Computed values

We ran optB88-vdW//rev-vdW-DF2 on the reaction Al(acac)(CH3)2* → Al(acac)(CH3)* + CH3* on Mo(111) (acac: acetylacetonate) (remark: this method puts whole depositions too far uphill) and found that its reaction energy for separately adsorbed reactants and products is -0.60 eV.
We ran rev-vdW-DF2 on CH3NH2* → CH3NH* + H* on Al/Ni-terminated NiAl(110) (remark: not checked against measurements) and found that its reaction energy for separately adsorbed reactants and products is 0.23 eV.
We ran HSE06 on an O vacancy near the interface of amorphous Al2O3 on amorphous InGa3Zn2O8 (3.1 Å into the amorphous Al2O3 from interface 2, at a site bonded to 3 Al) (remark: one site in one model; one charge is only metastable; a lower structure may be missing; this method missed its lab check; includes rebonding) and found that its energy of the vertical +1 → +2 charge transition level measured from the valence band edge of amorphous InGa3Zn2O8 is 1.15 eV, its E(q = +2, geometry of q = +1) − E(q = +2, relaxed geometry) is 3.32 eV and its mass-weighted structural difference between the equilibrium geometries in charge states +2 and +1 is 14.1 amu^½ Å.
When Al_Si in alpha-quartz silicon(IV) oxide (space group P3221) (chemical potentials referenced to the elemental phases) is calculated with r2SCAN with HSE06 band edges (remark: not checked against measurements), the defect formation enthalpy with the Fermi energy at midgap is 0.64 eV and the equilibrium charge state for a mid-gap Fermi level is -1 e.
We ran r2SCAN on a Zn atom (neighbours O at 1.87, 1.96 and 2.06 Å; H at 1.65 Å; nearest metal Ga at 2.76 Å; 1.65 Å from the defect) at an O vacancy holding one H (charge +1; as H on metal; the missing O was bonded to 2 In and 2 Zn; nearest metals Zn at 1.7 Å, In at 2.3 Å, Zn at 2.4 Å, In at 2.8 Å and Zn at 4.3 Å) in amorphous InGaZnO4 of low density (5.24 g/cm³) (remark: not checked against measurements; a learned potential made the glass; includes a lasting rearrangement of the glass; without the cell's charged background, about 0.2 eV higher per unit of positive charge; with the core hole its sign may differ) and found that its initial-state ΔBE(Zn 1s) vs. the Zn mean in the defect-free film is 0.75 eV and its defect-induced initial-state shift in the Zn 1s binding energy of the same atom is -0.05 eV.
We ran ωB97M-V//ωB97X-D3(BJ) on the formation of the AlFBr⁺/Br⁻ ion pair in electron collisions with free AlFBr2 molecules (remark: not checked against measurements) and found that its thermochemical onset at 0 K is 8.94 eV.
We ran PBEsol on wurtzite-type AlN with gadolinium substituted on 16.7% of the cation sites (zero stress, single Al40Gd8N48 SQS, lowest-energy unconstrained switching path found, 48 f.u. reversed) (remark: not checked against measurements) and found that its polarization switching barrier is 62.1 meV per formula unit.
We ran HSE06 on H interstitial near the amorphous Al2O3/amorphous In3GaZn2O8 interface (on the a-In3GaZn2O8 side, 0.5 Å from interface 1, bonds: 1 O at charge +1, 1 In and 1 Zn at charge -1) (remark: one site in one model; this method missed its lab check) and found that its isotropic hyperfine coupling constant A_iso of the 1H nucleus with the most spin density, charge state 0 is 1375.4 MHz.
When the reaction Si-CH3 + HCl → Si-Cl + CH4 of one molecule with one Si-CH3 bond in Si40C44H60 model of a-SiC:H at 42 at% H (at one 1.88 Å bond picked for a low transition state and as typical, with the attacked Si bonded to 4 C, and the leaving C to 3 H and 1 Si at angles of 106°, 108° and 120° to the bond) is calculated with transition-state theory on r2SCAN+rVV10 (remark: not checked against measurements; the glass is a bond-switching model; may be several orders of magnitude too high; a higher saddle may lie on the way; no tunnelling or back reaction), the log10 of the rate constant in s⁻¹ from the pre-reaction complex at 25 °C is -1.5 and the log₁₀ of the pseudo-first-order rate constant per bond in s⁻¹, in equilibrium with gas at 1 bar and 25 °C is -14.7.
We ran transition-state theory on rev-vdW-DF2//r2SCAN+rVV10 on the reaction triazole → C2H3N3* (with its ring open; triazole = 1,2,4-triazole) on bare Cu(111) (0.88 nm² cell, gas at 10 Pa) (remark: this method missed its lab check on sticking probabilities; with estimated vibrations) and found that its log10 k_fwd (k_fwd in s⁻¹, adsorbed reactant) at 250 °C is -3.4.
When the SiF3-OGe(OH)3 + HF + H3O⁺ reaction (aqueous, Si-O cleavage, SiGe oxide cluster model) (3 additional explicit water molecules, 1 M preassociated etchant, associative pathway) is calculated with r2SCAN-D4/SMD//B3LYP-D4 (remark: this method missed its lab check), the ΔG‡ of TS4 (Si–O bond scission) measured from the separated reactants at 25 °C is 27.3 kJ/mol and the free energy of the product complex with respect to the isolated reactants at 25 °C is 17.0 kJ/mol.
When the Mo2N(001) slab (β phase, Mo/N termination) with Mo(NH2)(HF)F adsorbed is calculated with rev-vdW-DF2, the adsorbate N–H bond length is 1.03 Å.
We ran r2SCAN+rVV10 on lone Ru adatom on a suspended h-BN sheet, one layer thick, with one SW defect (relaxed adsorption geometry, approach from above) (remark: the atom heals the defect) and found that its Bader partial charge of ruthenium is 0.23 e, its atomic moment of ruthenium by Hirshfeld analysis is 1.85 Bohr magnetons, its total spin moment M_tot is 2 Bohr magnetons, its shortest Ru-B distance is 2.29 Å and its shortest Ru-N distance is 2.36 Å.
When the reaction HfCp(NMe2)3 → Hf(C5H5)(NMe2)2* + NMe2* (HfCp(NMe2)3 = (cyclopentadienyl)tris(dimethylamido)hafnium) at a full inhibitor layer of pyridine (bound by pyridine → pyridine*; 2.5 per nm²) on bare Ru(0001) (1.57 nm² cell, gas at 10 Pa) is calculated with transition-state theory on rev-vdW-DF2//r2SCAN+rVV10 (remark: not checked against measurements; the inhibitors move aside, over an unknown barrier; the product can fall back, so it assumes a further step that takes 1 s; with estimated vibrations), the log10(net TOF / s⁻¹) at 150 °C, without competing reactions is -20.4, the log10(net TOF / s⁻¹) at 250 °C, without competing reactions is -20.4 and the log10(net TOF / s⁻¹) at 350 °C, without competing reactions is -20.4.
We ran PBEsol on HSE06 geometries on Li_Hf in monoclinic hafnium(IV) oxide (space group P21/c) (charge -2, spin 1/2, about C1 symmetry, nucleus: Hf with 7 O at 2.03 to 2.22 Å, 2.14 Å from the atom with the most spin) (remark: this charge is never the stable one) and found that its Voronoi atomic spin population ρ is -0.012 electrons.
We ran r2SCAN+rVV10 on the reaction O-H* + Ru(tmm)(CO)3 → O-Ru(CO)3(tmm·H)* (Ru(tmm)(CO)3 = tricarbonyl(trimethylenemethane)ruthenium) at a full inhibitor layer of acetylacetone (enol) (bound by Hacac + OH* → C5H7O2* + H2O; 3.1 per nm²), less one molecule per cell, on amorphous Ta2O5 with 4.7 OH per nm² (1.27 nm² cell) (remark: one patch of a glass that a learned potential made; the slab has a lower form) and found that its Bader charge of the reacting O atom at the transition state is -1.23 e, its Bader charge of the reacting H atom at the transition state is 0.29 e, its Bader charge of the reacting Ru atom at the transition state is 0.96 e and its Bader charge of the reacting C atom at the transition state is -0.22 e.
We ran r2SCAN+rVV10 on clean AlN(10-10) with adsorbed HCOOH (coverage 1.08 per nm², reacted: split into CHO2 (on Al) and H (on N), 1 O-H bond opened) (remark: not checked against measurements; other products may be lower) and found that its reactive adsorption energy from the gas (negative if exothermic) is -4.36 eV.
When the mean line of the regular Si atoms inside the amorphous SiO2 on the channel's upper face in a stack of HfO2/SiO2 on Si(001) (model 2) is calculated with HSE06 ΔSCF (remark: one small model of the interface; includes this model's interface dipole), the Si 2p BE (vs. Si VBM, calibrated to one measured line) is 103.21 eV.
We ran transition-state theory on rev-vdW-DF2//r2SCAN+rVV10 on the reaction N-H* + HfCp(NMe2)3 → N-Hf(C5H5)(NMe2)2* + HNMe2 (HfCp(NMe2)3 = (cyclopentadienyl)tris(dimethylamido)hafnium) at a full inhibitor layer of acetic acid (bound by AcOH + NH2* → C2H3O2* + NH3; 4.3 per nm²) on a-Si3N4 surface bearing 4.3 NH2 groups and 4.3 NH groups per nm² (at a gas pressure of 10 Pa, in a 1.16 nm² simulation cell) (remark: not checked against measurements; from a constrained structure, not a true saddle; its edge-sharing tetrahedra may be unusually reactive; one patch of a glass that a learned potential made; the slab has a lower form; with estimated vibrations) and found that its Arrhenius activation energy for reaction from the adsorbed state (250 °C) is 2.13 eV, its log10 k_fwd (k_fwd in s⁻¹, adsorbed reactant) at 250 °C is -9.5 and its log10 of the reaction probability per surface collision at 250 °C is -25.2.
When the H-transfer step from adsorbed CH3CH to the Rh(211) surface, CH3CH* → CH3C* + H* is calculated with harmonic transition-state theory on rev-vdW-DF2 (remark: this method missed its lab check on barriers), the log₁₀ of the forward rate constant kf (s⁻¹) at 200 °C is 11.6, the log₁₀ of the forward rate constant kf (s⁻¹) at 300 °C is 11.8, the log₁₀ of the forward rate constant kf (s⁻¹) at 400 °C is 11.9 and the base-10 logarithm of the per-site reverse rate constant in s⁻¹ at 300 °C and unit coverages is 5.9.
When antipolar orthorhombic (Pbca) ZrO2 with Al on 6.25% of the cation sites, Y on 6.25% of the cation sites and compensating vacancies on 3.12% of the O sites (stress-free, one quasi-random Zr28Al2Y2O62 cell) is calculated with LDA (remark: not checked against measurements), the shortest lattice parameter of the pseudocubic cell is 5.011 Å, the intermediate edge length of the pseudocubic cell is 5.034 Å and the length of the longest pseudocubic cell edge is 5.163 Å.
We ran HSE06 on r2SCAN+rVV10 geometries on t-Hf0.5Zr0.5O2:Ga (P42/nmc) with 12.5% Ga on the cation sublattice and 3.12% charge-compensating V_O on the O sublattice (in-plane cell vectors of the polar phase's (001) plane scaled by 0% biaxial strain, own orientation of lowest energy, one special quasi-random Hf14Zr14Ga4O62 cell) (remark: not checked against measurements; the tetragonal cell is distorted, and is tetragonal only on average) and found that its calculated band gap (counting any defect levels) is 5.40 eV.
When the gas-phase dissociation InMe(vinyl) → InMe + C2H3 is calculated with CCSD(T)//ωB97X-D3(BJ) (remark: not checked against measurements), the BDE(0 K) is 1.39 eV.
We ran B2GP-PLYP-D3(BJ)//ωB97X-D3(BJ) on gaseous ZrCp⁻ (triplet, anion of: (cyclopentadienyl)zirconium) (remark: the singlet is spin-contaminated, so the true gap is probably about twice this) and found that its S–T gap E_singlet − E_triplet (without ZPVE) is 0.25 eV.